At the HSE06 ΔSCF on r2SCAN geometries level, interstitial nitrogen in zinc-blende gallium monoarsenide (#216) (charge +1, atom: As with 1 N at 1.90 Å and 3 Ga at 2.45 to 2.64 Å, 1.9 Å from the defect) (remark: such values missed their lab check; one k-point can split like atoms by about 0.3 eV) shows an As 3d core-level shift relative to the perfect crystal of 1.03 eV.

At the r2SCAN ΔSCF level, As on Si's site next to N on Si's site in diamond cubic Si (Fd-3m) (charge 0, atom: As with 3 Si at 2.38 Å, part of the defect) (remark: such values missed their lab check; one k-point can split like atoms by about 0.3 eV) shows an As 3d BE shift referenced to the arsenic-on-silicon defect with charge +1 of -1.33 eV, an initial-state contribution to the As 3d core-level shift relative to substitutional As on the Si site in charge state +1 of -1.39 eV and a final-state component of the As 3d CLS (vs. As_Si with q = +1) of 0.06 eV.

At the PBEsol ΔSCF on HSE06 geometries level, an As atom (bonded to 2 Ga at 2.42 to 2.49 Å and 2 In at 2.64 to 2.66 Å; 4.0 Å from the defect's centre; 7.8 Å into the In0.5Ga0.5As from the interface) at an As vacancy (charge +1; 7.9 Å into the In0.5Ga0.5As from the interface) in a stack of overlayer of Al₂O₃ on (001)-oriented In₀.₅Ga₀.₅As terminated by cations (remark: atoms' shifts narrowly missed their lab check; one small model of the interface; the alloy is an ordered stand-in) shows an As 3d binding energy minus its average over interior sites of the In₀.₅Ga₀.₅As without the defect of 0.34 eV, an initial-state contribution to the As 3d core-level shift relative to the mean line position inside defect-free In₀.₅Ga₀.₅As of 0.37 eV and an As 3d core-level shift due to final-state screening, measured from the interior average of the In₀.₅Ga₀.₅As with the defect absent of -0.03 eV.

At the r2SCAN ΔSCF level, Ge on B's site in cubic BAs (F-43m) (charge +1, atom: As with 3 B at 2.05 Å and 1 Ge at 2.32 Å, 2.3 Å from the defect) (remark: such values missed their lab check) shows an As 3d core-level shift relative to the perfect crystal of 0.60 eV, an As 3d BE shift due to initial-state effects, relative to the perfect lattice of 0.67 eV and a final-state contribution to the As 3d core-level shift relative to the perfect crystal of -0.07 eV.